Calculated properties

Calculations on ZrO2, tetragonal, S.G. P42/nmc, 3.12% of cation sites occupied by C (fully relaxed, single Zr31CO64 SQS) with PBEsol (remark: not checked against measurements; the cell is held, and may deform if free) yield a mean optical permittivity of 5.50. Calculations on monoclinic (P21/c) HfO2 with La on 18.8% of the cation sites and compensating vacancies on 4.69% of the O sites (stress-free, one quasi-random Hf26La6O61 cell) with r2SCAN (remark: not checked against measurements) yield a mean optical permittivity of 4.44.